Simulation summary

Mg at the Σ13 (510)[001] symmetric tilt grain boundary in bcc Mo, one solute atom per 0.76 nm² by r²SCAN (remark: not checked against measurements) => surface segregation energy from a substitutional site in bulk Mo, solute at its most stable site on either fracture surface (negative if bound) -2.31 eV